First-principles data

[HSE06 ΔSCF on r²SCAN geometries] amorphous In-Ga-Zn oxide (In:Ga:Zn = 4:2:3), O atom (neighbours Ga at 1.82 Å (which has 4 O), Ga at 1.85 Å (4 O), In at 2.07 Å (5 O); 2.33 Å from the defect) at an O vacancy (charge +2; the missing O was bonded to 2 In, 1 Ga and 1 Zn; nearest metals Ga at 2.0 Å, In at 2.1 Å, In at 2.5 Å, Zn at 2.6 Å and Zn at 3.2 Å) (remark: not checked against measurements; a learned potential made the glass; without the cell's charged background, about 0.2 eV higher per unit of positive charge): core-electron binding energy shift ΔCEBE of O 1s from the O mean in the defect-free film = 0.59 eV
[rev-vdW-DF2] bare (001)-oriented monoclinic WO₃ surface, ordered monolayer of the phosphonic acid C12H24F3O3P (R-PO(OH)2 → RPO3H* + H*, R = 12,12,12-trifluorododecyl, H* on a surface anion), packing density 1.84 molecules/nm², 1 per supercell (remark: this kind of calculation missed its lab check; protons moved, so the layer isn't quite the equation's product): molecular layer thickness, taken as the vertical distance from the uncoated surface's top atom to the layer's top atom, H not counted = 7.3 Å
[HSE06 ΔSCF on r²SCAN+rVV10 geometries] NH₂/NH-terminated a-Si₃N₄ (4.3 NH₂ nm⁻², 4.3 NH nm⁻²), N atom (bonded to 2 C and Mo; 1.8 Å above the adsorbate-free surface's top heavy atom) of intact adsorbed Mo(NMe2)4, surface coverage 0.86 nm⁻² (remark: not checked against measurements; one small patch, and a learned potential made the glass; the surface is metastable, as it has a lower form; partly dissociated, with a bond stretched by over 18%; a bond of the surface opens): core-level N 1s binding-energy shift (relative to N bonded to 2 C and Mo in gaseous Mo(NMe2)4) = -0.53 eV
[r²SCAN + T-matrix] 3C-carborundum, interstitial Cl (Clᵢ), net charge +1 e (remark: not checked against measurements; the defect's scattering is probably a little low; a weak resonance can come from the cell's size): phonon-scattering resonance frequency f_res = 4.6 THz
[r²SCAN+rVV10 with HSE06 band edges] trigonal tellurium, interstitial N (Nᵢ), chemical potentials referenced to the elemental phases (remark: an unsure finite-size correction; a lower state may be missing; not checked against measurements): ΔHf (EF = E_VBM + Eg/2) = 2.93 eV, energetically most favorable charge state, Fermi level halfway between VBM and CBM = -1 e
[r²SCAN+rVV10//rev-vdW-DF2] CH₃Cl_ads → CH₃_ads + Cl_ads step on the Ru/Si-terminated surface of CsCl-type RuSi(110) (remark: not checked against measurements): reaction energy at infinite separation of the adsorbed species = -0.50 eV
[PBEsol on r²SCAN+rVV10 geometries] a shorted capacitor of wurtzite AlN (0001) between Mo-ended MoN(0001) electrodes, 8 cation planes thick, NiAs-type MoN strained to fit the film, abrupt single-domain model (remark: the same calculation in HSE06 missed its lab check): electron barrier Φe at the interface with negative bound polarization charge = 2.00 eV, φBn at the interface where P points from the film into the electrode = 2.63 eV, hole Schottky barrier height with polarization pointing away from the interface = 2.23 eV, Schottky barrier for holes ΦBp (P toward the contact) = 1.61 eV
[PBE0-D3(BJ)//ωB97X-D3(BJ)] gas-phase dissociative ionization e⁻ + ZnMe(CH2Ph) → ZnMe + CH2Ph⁺ + 2 e⁻ (remark: not checked against measurements): thermochemical onset at 0 K = 9.77 eV
[DFT-LDA] P21/c monoclinic phase of Hf₀.₅Zr₀.₅O₂ with Ga dopants on 12.5% of cation sites and Nb co-dopants on 12.5%, no applied stress, one SQS realization with cell contents Hf₁₂Zr₁₂Ga₄Nb₄O₆₄ (remark: not checked against measurements): ε∞ (mean) = 5.34
[HSE] anatase (titanium(IV) oxide), Co on the Ti site (Co_{Ti}), lowest-energy configuration for each charge state (remark: the supercell may bias an open shell's anisotropy; not checked against measurements): lowest principal value of the defect elastic dipole, q = -2, Fermi energy at the valence-band maximum (expansion positive) = 2.4 eV, elastic dipole tensor, middle principal component, q = -2, EF at VBM, positive if the defect expands the lattice = 10.4 eV, P_max(q = -2, EF = E_VBM), largest eigenvalue of the elastic dipole tensor (positive = expansion) = 10.4 eV
[GGA-PBEsol] O vacancy in a stack of amorphous HfO2 and amorphous SiO2 between TiN(001) electrodes with 1.7 more O per nm², at interface 1 (electrode/amorphous HfO₂), 2.1 Å from the electrode's outer plane, bonded to 2 Hf and 1 Ti, 8.6×10¹³ per cm² (remark: one site in one model; the defect moves or rebonds away from this site): defect-to-electrode electron transfer (Bader charge analysis) = 1.14
[PBE0-D3(BJ)/SMD//B3LYP-D4] reaction of H₂O with SiH(OH)₂(OSiH₃) in water to give SiH₃(OH) and SiH(OH)₃, 1 M in pure H2O, no dissociation, no explicit solvent waters (remark: checked against only a few measurements): reaction Gibbs energy ΔrG at 25 °C = 4.6 kJ mol⁻¹
[r²SCAN on r²SCAN+rVV10 geometries] clean NiSi(010) (Pnma setting, b the shortest axis), intact adsorbed HBr, surface coverage 0.89 nm⁻² (remark: the thin slab distorts; the surface is metastable, as it has a lower form; at best metastable, as a reacted form is lower): work function after adsorption = 4.29 eV
[r²SCAN] RuAl (ruthenium monoaluminide) [Pm3̄m, cubic], compressive loading in the [111] direction, uniaxial stress state (remark: past the first instability in r2SCAN): min. Ru-Al distance at max. stress (neighbors defined at zero strain) = 1.81 Å, d_max(Ru–Al) at peak stress over pairs that are neighbors at zero strain = 2.74 Å, shortest interatomic distance d(Ru–Ru) at the highest stress for pairs that were neighbours before straining = 2.93 Å, longest Ru–Ru bond length at peak stress (bonds as defined in the unstrained crystal) = 2.93 Å, shortest interatomic distance d(Al–Al) at the highest stress for pairs that were neighbours before straining = 2.93 Å, longest Al–Al bond length at peak stress (bonds as defined in the unstrained crystal) = 2.93 Å
[r²SCAN+rVV10] α-cristobalite SiO₂(101) slab terminated by 4.9 single Si–OH groups per nm² of surface, etch step (*O)3Si(OCH3) + HF(g) + H2O(g) → (*O)3SiF + CH3OH(g) + H2O(g) (HF replacing OCH3, with H2O as the proton's relay), lateral cell size: 1.63 nm² (remark: this method missed its lab check on barriers): intrinsic activation barrier (referenced to the adsorbed reactants) = 1.15 eV, E(TS) − E(separated reactants) = -0.27 eV, E(TS) − E(adsorbed products) = 1.01 eV, overall energy barrier (largest increase from any state to a subsequent one, including desorption) = 1.24 eV
[PBEsol on rescaled r²SCAN geometries] W (wolfram) [Im3̄m, cubic], Cl at a vacancy trap site (remark: not checked against measurements): log10 of the vacancy concentration per host atom required to trap 50% of the Cl at 100 °C = -100.7, log10 of the vacancy concentration per host atom required to trap 50% of the Cl at 400 °C = -56.3, log10 of the vacancy concentration per host atom required to trap 50% of the Cl at 800 °C = -35.7